First-principles data

RbAl₃Te₅ (space group Cm)
functional: r2SCAN+rVV10
remark: without LO-TO splitting
highest zone-center phonon: 374 cm-1